First-principles data

Pd₂AuCu in P4/mmm was studied in hybrid DFT (HSE06), where its density of states within about 0.2 eV of the Fermi level equals 0.375 states/eV per atom and its mean Fermi velocity equals 7.233 10⁵ m/s.